* Rh, (311) film, about 11 Å thick, with Co for the outermost Rh: GGA-PBE work function 4.49 eV
* Nb3Mo4 intermetallic (C2/m), (110) surface plane, 4.4 Å slab: PET-MAD-S 1.6 (machine-learned potential) surface energy 2.77 J/m2
* tungsten molybdenum oxide WMoO6 (Pm), atomically thin sheet, 2L: LDA (remark: doubtful) ionization potential 7.99 eV
* tungsten molybdenum telluride WMo3Te8 (Pmm2), I_Te (site 3 of 4), substitution level 1/16: r²SCAN computed widest gap near the Fermi level 0.625 eV, computed gap between filled and empty levels 0.000 eV